Calculated properties

crystal & symmetry & case & theory & DOS within ~0.2 eV of E$_F$ [states/eV per atom] \\
\hline
GeSeTe & Immm, #71 & under 3 GPa & HSE06+D3(BJ) & 0.118 \\
MnPdN$_2$ (manganese palladium nitride) & I-42d, #122 & in the unit cell of MnNiN$_2$ & AM05 & 0.582 \\